First-principles data

r²SCAN predicts that P at the O position (PO) in alpha-quartz SiO$_{2}$ (q = -1) has an average partial charge from Bader analysis of 2 silicon atoms 2.1 Å away from the defect center of 2.95 e, an average partial charge from Bader analysis of 3 oxygen atoms 3.0 Å away from the defect center of -1.63 e, a Bader atomic charge at a single Si site (distance to defect centre: 3.0 Å) of 3.23 e, an average partial charge from Bader analysis of 4 oxygen atoms 3.1 Å away from the defect center of -1.63 e, an average partial charge from Bader analysis of 2 oxygen atoms 3.2 Å away from the defect center of -1.62 e and a Bader atomic charge at a single O site (distance to defect centre: 3.3 Å) of -1.62 e. r2SCAN on r2SCAN+rVV10 geometries gives a Si atom (bonded to 3 C and N) of intact adsorbed SiMe3(NMe2) on bare (010) surface of NiSi (space group Pnma, b < a and b < c) (coverage 0.89 × 10¹⁴ cm⁻²) (remark: the thin slab distorts; the surface is metastable, as it has a lower form) a Bader atomic charge q(Si) in the electronic ground state of 2.83 e. r2SCAN on r2SCAN+rVV10 geometries predicts that a surface Si atom (bonded to 3 Si, and to P of the adsorbate; 0.5 Å below the adsorbate-free surface's top heavy atom) beside intact adsorbed PCl3 on bare Si(100), with buckled dimers (p(2×2)) (coverage 0.85 per nm²) (remark: at best metastable, as a reacted form is lower) has a Bader atomic charge q(Si) in the electronic ground state of 0.03 e and a Bader charge of Si with the core hole (hole charge included) of -0.83 e. r²SCAN predicts that a N vacancy (VN) in β-Si$_{3}$N$_{4}$ (P6$_{3}$/m) (charge state -3, at the N site coordinated by 3 Si at 1.73–1.74 Å) (remark: the vacancy's electrons may be shared out unevenly) has a Bader atomic charge at a single Si site (distance to defect centre: 3.2 Å) of 3.07 e and an average partial charge from Bader analysis of 2 silicon atoms 3.3 Å away from the defect center of 3.07 e. r2SCAN on r2SCAN+rVV10 geometries gives a surface Si atom (bonded to 3 Co and 2 Si, and to C of the adsorbate; level with the adsorbate-free surface's top heavy atom) beside intact adsorbed W(CO)6 on Si-terminated bare CoSi$_{2}$(111) surface (outermost trilayer Si-Co-Si) (coverage 0.91 × 10¹⁴ cm⁻²) (remark: partly dissociated, with a bond stretched by over 18%; at best metastable, as a reacted form is lower) a Bader atomic charge q(Si) in the electronic ground state of 0.90 e and a Bader charge of Si with the core hole (hole charge included) of -0.03 e. r2SCAN on r2SCAN+rVV10 geometries gives a Si atom (in C6H18N3Si; bonded to 3 N, and to O of the surface) of reacted SiH(NMe2)3 (split into C6H18N3Si (on O) and H (on Ga)) on am-InGaZnO$_{4}$ with a surface OH concentration of 6.9 per nm² (coverage 0.86 × 10¹⁴ cm⁻²) (remark: one small patch, and a learned potential made the glass; the surface is metastable, as it has a lower form; other products may be lower) a Bader atomic charge q(Si) in the electronic ground state of 3.10 e, a Bader charge of Si with the core hole (hole charge included) of 3.12 e and a number of electrons gained by the adsorbate on core-hole formation from Bader analysis, which overestimates the charge transfer of 0.26. r2SCAN on r2SCAN+rVV10 geometries predicts that a Si atom (in Cl2Si; bonded to 2 Cl, and to 3 Ru of the surface) of reacted Si2Cl6 (split into ClSi (on Ru), 3 × Cl (on Ru) and Cl2Si (on Ru)) on pristine ruthenium (0001) substrate (coverage 0.99 × 10¹⁴ cm⁻²) (remark: other products may be lower) has a Bader atomic charge q(Si) in the electronic ground state of 1.72 e, a Bader charge of Si with the core hole (hole charge included) of 0.81 e and a number of electrons gained by the adsorbate on core-hole formation from Bader analysis, which overestimates the charge transfer of 1.49. r²SCAN gives the Ge–Si complex (GeAl–SiAl) in α-Al$_{2}$O$_{3}$ (charge -2, atom: Si with 3 O at 1.63 Å and 1 Ge at 2.21 Å, part of the defect) a ground-state q$_{Bader}$(Si) of 2.54 e.